{"formula": "Al2Se2Te quintuple layer of α-In2Se3 type (Te-Al-Se-Al-Se from the top)", "case": "polar form with its fourfold metal at the bottom, uniform polarization reversal at fixed lattice, starting from fourfold metal below and sixfold above, s = path length over all atoms", "xc": "r2SCAN+rVV10", "remark": "not checked against measurements", "electrostatic potential step at s = 2.5 Å (vacuum above minus below) [V]": 0.43, "electrostatic potential step at s = 2.92 Å (vacuum above minus below) [V]": 1.10, "electrostatic potential step at s = 3.24 Å (vacuum above minus below) [V]": 1.36, "electrostatic potential step at s = 3.61 Å (vacuum above minus below) [V]": 1.60, "electrostatic potential step at s = 3.96 Å (vacuum above minus below) [V]": 1.78, "electrostatic potential step at s = 4.31 Å (vacuum above minus below) [V]": 1.89}